| Compound | Symmetry | Case | Theory | Unit-cell edge length a [Å] | Lattice constant c [Å] | Volumetric mass density [g/cm³] | Mean nearest-neighbour distance [Å] | Smallest first-neighbour distance of silicon [Å] | Maximum first-shell bond length around silicon [Å] |
|---|---|---|---|---|---|---|---|---|---|
| Hf2GeSiO8 | P-4m2 | +0.5% equibiaxial strain in (001) | DFT-PBEsol | 3.780 | 9.907 | 6.872 | 1.882 | 1.735 | 1.910 |